GaRhS$_3$ in Pnma, at a temperature of 300 K by r²SCAN -> κ$_L$ 22 W/mK, isotope-pure lattice thermal conductivity (LTC) 23 W/mK, κ$_{ph}$ with boundary scattering for 100 nm grains 10 W/mK, phonon thermal diffusivity 13 mm²/s, constant-volume heat capacity 1.74 MJ/(m³ K), heat-capacity-weighted mean anharmonic linewidth relative to frequency (%) 0.51